hybrid DFT (HSE06) predicts that Au3Sr4Sb (space group I4/mmm, tetragonal) (+1% (001) biaxial strain) has a density of states within about 0.2 eV of the Fermi level of 0.463 states/eV per atom, an energy relative to the unstrained cell of 1.776 meV/atom and a mean in-plane stress, positive in tension of 0.800 GPa.

OFR2 gives Fe2CoAlC (space group P4/mmm) a density of states within about 0.2 eV of the Fermi level of 0.731 states/eV per atom, a spin polarisation near the Fermi level of -47.01 % and a largest spin moment on one atom of 1.045 μB.

WC gives GaMnO3 (space group P63/mmc, hexagonal) a density of states within about 0.2 eV of the Fermi level of 0.259 states/eV per atom, a spin polarisation near the Fermi level of 100 % and a largest spin moment on one atom of 3.709 μB.

optB86b-vdW predicts that Pd5Ag2Se (space group I4mm) (on the lattice of Pd5Ag2Te) has a density of states within about 0.2 eV of the Fermi level of 0.572 states/eV per atom.

HSEsol predicts that GaZnPd2Y4 (space group R-3m, rhombohedral) (in the Y4Cu2ZnGa lattice) has a density of states within about 0.2 eV of the Fermi level of 0.523 states/eV per atom.

PBEsol+SOC gives PdCr2Te6 (space group P-31m, trigonal) (under an applied pressure of 4 GPa) a density of states within about 0.2 eV of the Fermi level of 0.428 states/eV per atom, a largest spin moment on one atom of 2.561 μB and a largest orbital moment on one atom, in size of 0.013 μB.

DFT (LDA) gives CrTa3Zr2 (space group R-3m, rhombohedral) (in the Zr2V3Cr lattice) a density of states within about 0.2 eV of the Fermi level of 1.246 states/eV per atom.

DFT-PBEsol predicts that Mo2B (space group P-31m, trigonal) (in the Mo2C lattice) has a density of states within about 0.2 eV of the Fermi level of 0.487 states/eV per atom.

DFT (r2SCAN) gives hexagonal TiB2 (uniaxial [11-20] strain of +3.6%, laterally clamped) a density of states within about 0.2 eV of the Fermi level of 0.132 states/eV per atom, an energy relative to the unstrained cell of 21.77 meV/atom and a uniaxial stress, positive in tension of 22.00 GPa.

DFT-PBEsol gives Ga4Ti3 (space group Immm, orthorhombic) (uniaxial [100] strain of +1%) a density of states within about 0.2 eV of the Fermi level of 0.518 states/eV per atom, an energy relative to the unstrained cell of 0.398 meV/atom and a uniaxial stress, positive in tension of 1.238 GPa.

DFT-PBEsol predicts that AlGa4N2As3 (space group R3m, rhombohedral) (+1% (0001) biaxial strain) has a density of states within about 0.2 eV of the Fermi level of 0.073 states/eV per atom, an energy relative to the unstrained cell of 1.637 meV/atom and a mean in-plane stress, positive in tension of 1.764 GPa.

DFT (r2SCAN) predicts that Ni6CoFe (space group P4/mmm, tetragonal) has a density of states within about 0.2 eV of the Fermi level of 0.934 states/eV per atom, a spin polarisation near the Fermi level of -70.63 %, a shear modulus (Hill average) of 101.9 GPa, a Young's modulus (Hill average) of 264.0 GPa, an elastic constant C11 of 374.9 GPa and an elastic constant C12 of 96.91 GPa.

SCAN+rVV10 predicts that CuNiRh4 (space group P3m1, trigonal) (uniaxial [0001] strain of -2.4%) has a density of states within about 0.2 eV of the Fermi level of 1.196 states/eV per atom, a spin polarisation near the Fermi level of -2.32 % and a largest spin moment on one atom of 0.974 μB.

DFT (r2SCAN) predicts that NiTiGe4 (space group F222, orthorhombic) has a density of states within about 0.2 eV of the Fermi level of 0.502 states/eV per atom.

hybrid DFT (HSE06) predicts that Ti2Rh (space group I4/mmm) (+3% uniaxial strain along [001], other dimensions held) has a density of states within about 0.2 eV of the Fermi level of 0.348 states/eV per atom, a mean Fermi velocity of 5.318 10⁵ m/s, an energy relative to the unstrained cell of 10.91 meV/atom and a uniaxial stress, positive in tension of 7.385 GPa.

DFT-PBEsol gives AgSnGe2Te4 (space group P2/m) (+1.5% uniaxial strain along [010]) a density of states within about 0.2 eV of the Fermi level of 0.441 states/eV per atom, an energy relative to the unstrained cell of 1.155 meV/atom and a uniaxial stress, positive in tension of 0.860 GPa.

BLYP predicts that Pd8MoV (space group P4/m, tetragonal) (in the VMoNi8 lattice) has a density of states within about 0.2 eV of the Fermi level of 0.669 states/eV per atom.

PBEsol+SOC gives Pd6MnNb (space group P4/mmm, tetragonal) a density of states within about 0.2 eV of the Fermi level of 0.357 states/eV per atom, a largest spin moment on one atom of 3.943 μB and a largest orbital moment on one atom, in size of 0.012 μB.

DFT (LDA) predicts that ordered HgS0.5Se0.5 (space group I41/amd, tetragonal) has a density of states within about 0.2 eV of the Fermi level of 0.517 states/eV per atom.

WC gives AlNb2C MAX phase a density of states within about 0.2 eV of the Fermi level of 0.402 states/eV per atom.

DFT (r2SCAN) predicts that Pt2GeSi2 (space group P63/mmc, hexagonal) has a density of states within about 0.2 eV of the Fermi level of 0.293 states/eV per atom.

DFT-PBEsol predicts that Ge6SiC (space group P3m1, trigonal) (-3.6% (0001) biaxial strain, out-of-plane dimension fixed) has a density of states within about 0.2 eV of the Fermi level of 0.096 states/eV per atom, an energy relative to the unstrained cell of 34.73 meV/atom and a mean in-plane stress, positive in tension of -8.383 GPa.

rev-vdW-DF2 predicts that MoPtS4 (space group C2/m, monoclinic) has a density of states within about 0.2 eV of the Fermi level of 0.534 states/eV per atom.

rVV10 predicts that MnMoCrV (space group P42/mmc, tetragonal) has a density of states within about 0.2 eV of the Fermi level of 0.703 states/eV per atom, a spin polarisation near the Fermi level of -7.53 % and a largest spin moment on one atom of 0.311 μB.